1. Sn4SSe3 (space group R-3m, rhombohedral), -1.2% uniaxial strain along [1-100]: r2SCAN meta-GGA V/N 26.4 Å^3/atom